Calculated properties

r2SCAN+rVV10 run on GaNH2 (space group P3m1) finished: n(Ga 4s) per atom summed over filled states = 0.8, normalized first moment of the occupied Ga 4s projected density of states about the VBM = -6.10 eV, n(Ga 4p) per atom summed over filled states = 1.2, normalized first moment of the occupied Ga 4p projected density of states about the VBM = -2.27 eV, n(N 2p) per atom summed over filled states = 4.3, normalized first moment of the occupied N 2p projected density of states about the VBM = -3.04 eV
DFT (r2SCAN) run on Sr2Au4In2Ga (space group I4/mmm) finished: density ρ = 9.64 g/cm3